Calculated properties

Calculations on VB$_2$O$_4$ in P2$_1$/c, no. 14 (temperature: 300, grain: 50) with r2SCAN+U+rVV10 yield a relative weight of four-phonon processes in the scattering of heat-conducting phonons at 300 K (r2SCAN+U Boltzmann transport) of 6.4 %, a thermal-conductivity-weighted median phonon mean free path Λ$_{50}$ at 300 K (Boltzmann transport, r2SCAN with Hubbard U) of 41.3 nm and a fraction of bulk lattice thermal conductivity retained at a grain size of 50 nm (dispersion-corrected r2SCAN+U, 300 K) of 56.1 %.
Calculations on manganese tin oxide (MnSn$_2$O$_6$) in Pbcn, no. 60 (temperature: 300) with r2SCAN+U yield a relative weight of four-phonon processes in the scattering of heat-conducting phonons at 300 K (r2SCAN+U Boltzmann transport) of 2.0 % and a thermal-conductivity-weighted median phonon mean free path Λ$_{50}$ at 300 K (Boltzmann transport, r2SCAN with Hubbard U) of 132.3 nm.
With r2SCAN+U, we obtain for GeV$_3$O$_9$ in P4/ncc, no. 130 (temperature: 300) a relative weight of four-phonon processes in the scattering of heat-conducting phonons at 300 K (r2SCAN+U Boltzmann transport) of 27.5 % and a thermal-conductivity-weighted median phonon mean free path Λ$_{50}$ at 300 K (Boltzmann transport, r2SCAN with Hubbard U) of 17.0 nm.
Calculations on SrCu3Sn4O12 in Im-3 with r2SCAN+U yield a relative weight of four-phonon processes in the scattering of heat-conducting phonons at 300 K (r2SCAN+U Boltzmann transport) of 5.0 %.
With r2SCAN+U+rVV10, we obtain for Sr2VBr6 in C2/m (temperature: 300) a relative weight of four-phonon processes in the scattering of heat-conducting phonons at 300 K (r2SCAN+U Boltzmann transport) of 10.0 % and a thermal-conductivity-weighted median phonon mean free path Λ$_{50}$ at 300 K (Boltzmann transport, r2SCAN with Hubbard U) of 23.9 nm.
With r2SCAN+U, we obtain for barium silver oxide (BaAg$_2$O$_4$) in I4$_1$/a, no. 88 a relative weight of four-phonon processes in the scattering of heat-conducting phonons at 300 K (r2SCAN+U Boltzmann transport) of 4.4 %.
With r2SCAN+U, we obtain for magnesium platinum oxide (MgPt$_3$O$_6$) in Cmmm, no. 65 a relative weight of four-phonon processes in the scattering of heat-conducting phonons at 300 K (r2SCAN+U Boltzmann transport) of 6.4 % and a Δκ$_{lat}$/κ$_{lat}$ on full isotopic enrichment of every element (r2SCAN+U, 300 K) of 1.31 %.
With r2SCAN+U, we obtain for calcium palladium oxide (Ca$_2$Pd$_3$O$_8$) in C2/m, no. 12 a relative weight of four-phonon processes in the scattering of heat-conducting phonons at 300 K (r2SCAN+U Boltzmann transport) of 3.4 %.
Calculations on lanthanum magnesium nickel oxide (La$_2$MgNiO$_6$) in R$\bar{3}$, no. 148 with r2SCAN+U yield a relative weight of four-phonon processes in the scattering of heat-conducting phonons at 300 K (r2SCAN+U Boltzmann transport) of 15.3 %.
With r2SCAN+U, we obtain for magnesium nickel oxide (MgNi$_4$O$_8$) in R$\bar{3}$m, no. 166 (temperature: 300) a relative weight of four-phonon processes in the scattering of heat-conducting phonons at 300 K (r2SCAN+U Boltzmann transport) of 3.0 % and a thermal-conductivity-weighted median phonon mean free path Λ$_{50}$ at 300 K (Boltzmann transport, r2SCAN with Hubbard U) of 97.5 nm.
With r2SCAN+U, we obtain for orthorhombic CrVO$_4$ in Cmcm, no. 63 (temperature: 300) a relative weight of four-phonon processes in the scattering of heat-conducting phonons at 300 K (r2SCAN+U Boltzmann transport) of 3.3 % and a thermal-conductivity-weighted median phonon mean free path Λ$_{50}$ at 300 K (Boltzmann transport, r2SCAN with Hubbard U) of 76.6 nm.
With r2SCAN+U, we obtain for popovite (Cu$_5$O$_2$(AsO$_4$)$_2$) (temperature: 300) a relative weight of four-phonon processes in the scattering of heat-conducting phonons at 300 K (r2SCAN+U Boltzmann transport) of 18.8 % and a thermal-conductivity-weighted median phonon mean free path Λ$_{50}$ at 300 K (Boltzmann transport, r2SCAN with Hubbard U) of 15.0 nm.
With r2SCAN+U, we obtain for NiFe2O4 in P4122 (temperature: 300) a relative weight of four-phonon processes in the scattering of heat-conducting phonons at 300 K (r2SCAN+U Boltzmann transport) of 3.4 % and a thermal-conductivity-weighted median phonon mean free path Λ$_{50}$ at 300 K (Boltzmann transport, r2SCAN with Hubbard U) of 229.4 nm.
Calculations on spinel MgIn$_2$O$_4$ with r2SCAN+U yield a relative weight of four-phonon processes in the scattering of heat-conducting phonons at 300 K (r2SCAN+U Boltzmann transport) of 4.2 %.
With r2SCAN+U+rVV10, we obtain for hafnium vanadium chloride (HfVCl$_6$) in P$\bar{3}$1c, no. 163 a relative weight of four-phonon processes in the scattering of heat-conducting phonons at 300 K (r2SCAN+U Boltzmann transport) of 11.0 % and a thermal-conductivity-weighted median phonon mean free path Λ$_{50}$ at 300 K (Boltzmann transport, r2SCAN with Hubbard U) of 21.5 nm.
With r2SCAN+U, we obtain for BaNi2F6 in Pnma (temperature: 300, grain: 20) a relative weight of four-phonon processes in the scattering of heat-conducting phonons at 300 K (r2SCAN+U Boltzmann transport) of 6.7 % and a thermal-conductivity-weighted median phonon mean free path Λ$_{50}$ at 300 K (Boltzmann transport, r2SCAN with Hubbard U) of 30.0 nm.